* Mg2SnSiP4 (I-4), (001) surface, ending in half a plane of MgSn over 2 P, from the bulk band edges: HSE06 ionization energy 6.01 eV
* Sr2Zn2As3 (C2/m), O atom occupying an As lattice site (O_As), Wyckoff position 4i (0.35, 0, 0.71), at the chemical potential limit that most favours the defect: r2SCAN with HSE06 band edges (remark: further charges may be stable) formation energy with Fermi level in mid gap 2.17 eV
* AgInW2O8 (P2/c), (010) surface, ending in 4 O over AgIn: r2SCAN surface energy 0.49 J/m²
* MoCo2B4 (Immm), (001) facet, terminated by Co over B: r2SCAN outer atoms move out from slab middle (Co) -0.10 Å
* Ca3(BO3)2 (R-3c), B vacancy, in the growth that favours it most: r2SCAN with HSE06 band edges formation energy with Fermi level in mid gap 1.95 eV
* β-Ge3N4 (P63/m), interstitial Ge, in equilibrium with the phases into which the crystal would decompose: r2SCAN with HSE06 band edges (remark: further charges may be stable) formation energy with Fermi level at valence band top (charge +4) 0.03 eV, formation energy with Fermi level at valence band top (charge +3) -0.50 eV, formation energy with Fermi level at valence band top (charge +2) -0.71 eV, formation energy with Fermi level at valence band top (charge +1) 1.56 eV, formation energy with Fermi level at valence band top (charge 0) 5.17 eV
* LaIn2 (Imma), (001) facet, terminated by La over 2 In: r2SCAN tensile surface stress averaged over directions 0.6 N/m
* Li2CaGeO4 (I-42m), Mg atom occupying a Li lattice site (Mg_Li), in the growth limit that most favours this defect: r2SCAN with HSE06 band edges formation energy with Fermi level at valence band top (charge +1) -2.83 eV, formation energy with Fermi level at valence band top (charge -1) 7.86 eV